## reaction Hhfac* → hfac* + H* on Ir(111), Hhfac: hexafluoroacetylacetone (enol), hfac: hexafluoroacetylacetonate
rev-vdW-DF2 results
remark: this method missed its lab check
activation barrier from the adsorbed reactant: 0.70 eV
energy of the transition state relative to the gas-phase reactant: -1.02 eV

## the reaction Al(CH3)I2* → AlI2* + CH3* on Cu(111)
r2SCAN+rVV10//rev-vdW-DF2 results
remark: the same calculation in rev-vdW-DF2 missed its lab check
activation barrier from the adsorbed reactant: 1.33 eV
energy of the transition state relative to the gas-phase reactant: -1.43 eV

## the reaction PF2* → PF* + F* on Mo(110)
rev-vdW-DF2 results
remark: this method missed its lab check
activation barrier from the adsorbed reactant: 0.02 eV

## surface reaction CH3Br(ads) → CH3(ads) + Br(ads) on C49-TiSi2(021) with Si termination (lattice parameters a < c < b)
RPBE//rev-vdW-DF2 results
remark: the reactant is unbound in this method, so this means little
activation barrier from the adsorbed reactant: 0.63 eV

## the reaction SiBr3I* → SiBr3* + I* on Si-terminated tetragonal WSi2(112)
r2SCAN+rVV10//rev-vdW-DF2 results
remark: the same calculation in rev-vdW-DF2 missed its lab check; an adsorbate has partly split
activation barrier from the adsorbed reactant: 0.30 eV

## the reaction OSiO* → SiO* + O* on Rh(211)
r2SCAN+rVV10//rev-vdW-DF2 results
remark: the same calculation in rev-vdW-DF2 missed its lab check; the slab's lower magnetic state isn't used
activation barrier from the adsorbed reactant: 1.61 eV

## reaction dmap* → CH3N(CH3)CH2C(CH3)O* + H* on Ni/Si-terminated NiSi(111), dmap: 1-dimethylamino-2-propoxide
rev-vdW-DF2 results
remark: this method missed its lab check
activation barrier from the adsorbed reactant: 1.37 eV

## reaction Ti(CH3CH(CH3)O)2(NH2)* → Ti(CH3CH(CH3)O)2* + NH2* on N/Ti-terminated TiN(100)
RPBE//rev-vdW-DF2 results
activation barrier from the adsorbed reactant: 1.28 eV

## ring opening of adsorbed cyclo[BBB] to adsorbed BBB on Ru(10-15)
optB88-vdW//rev-vdW-DF2 results
remark: the same calculation in rev-vdW-DF2 missed its lab check
activation barrier from the adsorbed reactant: 0.26 eV

## the reaction Ta(CH3)3(NH3)Cl2* → Ta(CH3)3Cl2* + NH3* on N-terminated ε-TaN(10-11)
rev-vdW-DF2 results
remark: this method missed its lab check; the barrier may be far too high, as the path may not begin at the reactant's lowest pose
activation barrier from the adsorbed reactant: 1.00 eV

## CH3NCCH2* fragmentation step giving CH3N* + CH2C* on a NiAl(110) slab with an Al/Ni mixed termination
RPBE//rev-vdW-DF2 results
activation barrier from the adsorbed reactant: 1.25 eV
energy of the transition state relative to the gas-phase reactant: 0.54 eV

## the reaction SiI2N(CH3)2* → SiIN(CH3)2* + I* on Si-terminated hexagonal MoSi2(10-11)
rev-vdW-DF2 results
remark: this method missed its lab check
activation barrier from the adsorbed reactant: 0.02 eV

## reaction Al(acac)(CH3)* → Al(acac)* + CH3* on Al-terminated RuAl(100), acac: acetylacetonate
rev-vdW-DF2 results
remark: this method missed its lab check
activation barrier from the adsorbed reactant: 1.64 eV

## chlorine abstraction from adsorbed Al(CH3CH(CH2)CH3)2Cl by the aluminum/iridium-terminated (110) face of IrAl to leave Al(CH3CH(CH2)CH3)2 and Cl on the surface
r2SCAN+rVV10//rev-vdW-DF2 results
remark: the same calculation in rev-vdW-DF2 missed its lab check; an adsorbate has partly split; the saddle has no imaginary mode on a rigid slab; the saddle is mainly another motion than the bond's breaking; the top lies below the separated reactants or products
activation barrier from the adsorbed reactant: 0.12 eV

## the reaction CH3NH* → CH2NH* + H* on Al/Co-terminated CoAl(110)
r2SCAN+rVV10//rev-vdW-DF2 results
remark: the same calculation in rev-vdW-DF2 missed its lab check; the slab's lower magnetic state isn't used
activation barrier from the adsorbed reactant: 0.40 eV

## reaction Al(CH3)2ClF(a) → Al(CH3)2F(a) + Cl(a) on Al-terminated γ-TiAl(110)
rev-vdW-DF2 results
remark: this method missed its lab check
activation barrier from the adsorbed reactant: 0.47 eV